Simulation summary

crystal  symmetry  case  method  remark  result
Ca2NiN2  I4/mmm  +1.2% shear strain between [001] and [110]  HSE06 hybrid DFT  -  largest local spin magnetic moment μ_spin 1.248 μ_B; strain energy per atom 0.250 meV atom⁻¹; tangential stress 0.435 GPa
cubic CrCo2Sn  Fm-3m, no. 225  -  HSE06 hybrid DFT  doubtful: it includes the strain energy of another functional's geometry  formation enthalpy 0.10 eV/atom
triclinic Cs4SrCaMg2Bi4  P1, no. 1  -  SevenNet-0 (machine-learned potential)  doubtful: it relaxed to a cell whose proportions differ from the given one's by over 8%  Voigt–Reuss–Hill shear modulus 7.59 GPa; VRH-averaged elastic modulus E 19.42 GPa; maximum zone-centre phonon frequency ω_max of the modelled cell 182.1 cm⁻¹; total-energy difference E − E(ordered I-42m) -4.221 meV atom⁻¹; polycrystalline Poisson's ratio ν (Hill average) 0.280; longitudinal wave speed cL in a polycrystal 2.272 km/s
UFeS3  Cmcm  +2.4% uniaxial strain along [001], other dimensions held  HSE06 hybrid DFT  doubtful: the cell isn't fully relaxed  magnetic moment 1.20 Bohr magnetons per atom
cubic carbon diselenide  Pa-3, no. 205  at 1 GPa  HSE06+D3  -  atomic volume 29.0 Å^3/atom
trigonal HfPt2Se5Te  P3m1, no. 156  -  r2SCAN-L  doubtful: it includes the strain energy of another functional's geometry  formation enthalpy -0.66 eV/atom
tetragonal Tl2MgH4  I4/mmm, no. 139  -  HSE06 hybrid DFT  -  atomic volume 16.1 Å^3/atom
MgCd2F6  P-31m  -  CHGNet 0.3.0 (machine-learned potential)  -  C44 27.25 GPa; polycrystalline Poisson's ratio ν (Hill average) 0.377; longitudinal wave speed cL in a polycrystal 4.735 km/s; polycrystalline transverse sound velocity 2.105 km/s; θD from the mean sound velocity 294.5 K
tetragonal WPd3Cu2  P4/mmm, no. 123  +1% biaxial strain in the (001) plane  r2SCAN meta-GGA  -  DOS within ~0.2 eV of EF 0.527 states/eV per atom; strain energy per atom 1.288 meV atom⁻¹; average in-plane stress (tensile positive) 1.452 GPa
wurtzite-stannite Ag2HgGeS4  -  -  HSE06 hybrid DFT  -  computed minimum direct band gap 1.369 eV; median photon energy of the optical transitions 6.078 eV
ZrMoWO8  Cm  +1.5% uniaxial strain along [010]  GW (G₀W₀@HSE06)  -  computed minimum direct band gap 5.066 eV
Ti2CrCN2  Fmm2  -  GGA-PBEsol  -  atomic volume 9.2 Å^3/atom